Computed values

Task: estimate the HSE06 result for Y4Sc2WO12 in P1.
Answer: frequency of the highest optical mode at Γ in the computed cell 834.8 1/cm and energy of mixing ΔE_mix (reference states: Sc6WO12 and Y6WO12, both in space group R-3) 10.81 meV atom⁻¹

Q: What does PBEsol give for Y3InN (yttrium indium nitride) in Pm-3m?
A: The frequency of the highest optical mode at Γ in the computed cell is 419.0 1/cm, the Poisson's ratio (Voigt–Reuss–Hill average) is 0.202, the polycrystalline longitudinal sound velocity is 5.551 km/s, the isotropic aggregate VS is 3.392 km/s and the Debye temperature derived from elastic moduli is 400.6 K.

Task: estimate the r²SCAN result for ordered HfTe0.25Se0.75 in C2.
Answer: frequency of the highest optical mode at Γ in the computed cell 228.2 1/cm and energy of mixing ΔE_mix (reference states: HfSe and HfTe, both in space group I41md) 42.54 meV atom⁻¹

Q: What does r²SCAN give for GaMg2SbN4 in Pmn2_1?
A: The frequency of the highest optical mode at Γ in the computed cell is 710.1 1/cm.

Q: What does MACE-MPA-0 (machine-learned potential) give for CdBiAs (cadmium bismuth arsenide) in P3m1?
A: The frequency of the highest optical mode at Γ in the computed cell is 122.9 1/cm.

Task: estimate the MACE-MPA-0 (machine-learned potential) result for Cd2SbAsS4Br2 in Cm.
Answer: frequency of the highest optical mode at Γ in the computed cell 345.3 1/cm

Task: estimate the HSE06 result for Cu2HgSnSeS2Te in Cm.
Answer: frequency of the highest optical mode at Γ in the computed cell 318.2 1/cm and energy of mixing ΔE_mix (reference states: Cu2HgSnSe3Te and Cu2HgSnS3Te, both in space group Cm) 7.354 meV atom⁻¹

Task: estimate the MACE-MPA-0 (machine-learned potential) result for LaYZnGa in Imm2.
Answer: frequency of the highest optical mode at Γ in the computed cell 122.8 1/cm

Q: What does r²SCAN give for KIBr in C2/m?
A: The frequency of the highest optical mode at Γ in the computed cell is 178.2 1/cm.

Q: What does HSE06+D3(BJ) give for Nb2O5 (niobium pentoxide) in P-1 (lattice parameters set to V2O5 values)?
A: The frequency of the highest optical mode at Γ in the computed cell is 1033 1/cm.

Q: What does r²SCAN give for OsK2O2Br3Cl in Fmm2?
A: The frequency of the highest optical mode at Γ in the computed cell is 957.5 1/cm.

Q: What does PBEsol give for B6As (boron subarsenide) in R-3m?
A: The frequency of the highest optical mode at Γ in the computed cell is 1018 1/cm.

Q: What does PBEsol give for NaLi2Ce3S6 (sodium lithium cerium sulfide) in C2/m?
A: The frequency of the highest optical mode at Γ in the computed cell is 257.2 1/cm, the maximum atom-resolved spin moment is 0.863 μB and the energy of mixing ΔE_mix (reference states: NaCeS2 and LiCeS2, both in space group R-3m) is 9.093 meV atom⁻¹.

Task: estimate the HSE12s result for La4Sc2O9 (lanthanum scandium oxide) in Cm.
Answer: frequency of the highest optical mode at Γ in the computed cell 627.0 1/cm

Task: estimate the PBEsol+U result for Sr2TiSnO6 (strontium titanium tin oxide) in I4/m.
Answer: frequency of the highest optical mode at Γ in the computed cell 781.8 1/cm

Task: estimate the WC result for NaCs2AsCl6 in Fm-3m.
Answer: frequency of the highest optical mode at Γ in the computed cell 286.6 1/cm

Task: estimate the optB88-vdW result for PbHg2ZnS4 (lead mercury zinc sulfide) in Pmm2.
Answer: frequency of the highest optical mode at Γ in the computed cell 309.9 1/cm

Task: estimate the r²SCAN result for RhAgRbKF6 in F-43m.
Answer: frequency of the highest optical mode at Γ in the computed cell 516.7 1/cm

Q: What does r2SCAN+rVV10 give for Sn5SiP6 in Cm?
A: The frequency of the highest optical mode at Γ in the computed cell is 436.2 1/cm and the energy of mixing ΔE_mix (reference states: SnP and SiP, both in space group R3m) is 18.35 meV atom⁻¹.

Q: What does EAM (force field) give for PdAu3 intermetallic in Imm2?
A: The frequency of the highest optical mode at Γ in the computed cell is 147.8 1/cm and the mixing energy relative to Pd and Au in the P63/mmc structure is -23.99 meV atom⁻¹.

Task: estimate the PET-OMat-S (machine-learned potential) result for Ga4NSb2As in I-42m.
Answer: frequency of the highest optical mode at Γ in the computed cell 469.6 1/cm

Task: estimate the r²SCAN result for Cu2CrScO4 (copper chromium scandium oxide) in P2/m (lattice parameters set to Cu2CrGaO4 values).
Answer: frequency of the highest optical mode at Γ in the computed cell 797.0 1/cm and maximum atom-resolved spin moment 2.544 μB

Task: estimate the HSE06 result for PbSnGe3Si3 in Pm.
Answer: frequency of the highest optical mode at Γ in the computed cell 402.1 1/cm and energy of mixing ΔE_mix (reference states: Sn2Ge3Si3 and Pb2Ge3Si3, both in space group Pm) -0.947 meV atom⁻¹

Q: What does r²SCAN give for AlInLi2SeS3 in P1?
A: The frequency of the highest optical mode at Γ in the computed cell is 429.6 1/cm and the energy of mixing ΔE_mix (reference states: Li2InAlSe4 and Li2InAlS4, both in space group I-4) is 3.055 meV atom⁻¹.

Q: What does PBEsol give for zinc-blende gallium bismuthide?
A: The frequency of the highest optical mode at Γ in the computed cell is 184.9 1/cm, the Poisson's ratio (Voigt–Reuss–Hill average) is 0.282, the polycrystalline longitudinal sound velocity is 3.115 km/s, the isotropic aggregate VS is 1.716 km/s and the Debye temperature derived from elastic moduli is 179.9 K.

Task: estimate the HISS result for PbV2O6 in C222.
Answer: frequency of the highest optical mode at Γ in the computed cell 1054 1/cm

Task: estimate the r²SCAN result for Mn2NiPt9 intermetallic in P-3m1 (remark: doubtful: the result may have an error that comes from the set-up or the analysis).
Answer: frequency of the highest optical mode at Γ in the computed cell 217.8 1/cm

Task: estimate the HSE06 result for ordered Si0.5Sn0.25Ge0.25 in Fmm2.
Answer: frequency of the highest optical mode at Γ in the computed cell 467.3 1/cm

Task: estimate the PET-MAD-S 1.6 (machine-learned potential) result for In3NPAs in Cm.
Answer: frequency of the highest optical mode at Γ in the computed cell 507.3 1/cm

Task: estimate the PET-OMat-S (machine-learned potential) result for Al2SbBi in P-4m2.
Answer: frequency of the highest optical mode at Γ in the computed cell 315.1 1/cm

Q: What does SevenNet-0 (machine-learned potential) give for Y2Ag2Sn intermetallic in P2/m (remark: doubtful: it relaxed to a cell whose proportions differ from the given one's by over 8%)?
A: The frequency of the highest optical mode at Γ in the computed cell is 163.4 1/cm.

Task: estimate the r2SCAN+D3(BJ) result for Sb2O2Se in P2_1/m.
Answer: frequency of the highest optical mode at Γ in the computed cell 640.1 1/cm